Computed values

uncovered (0001) face of ruthenium, Cl atom (in Cl3OW; bonded to W) of reacted WOCl4 (split into Cl3OW (on Ru) and Cl (on Ru)), coverage 0.99 per nm²; PBEsol ΔSCF on r2SCAN+rVV10 geometries (remark: its lab check passed, but had no case like this; other products may be lower); core-level Cl 2p3/2 binding energy (from the Fermi level, calibrated to one measured line): 198.50 eV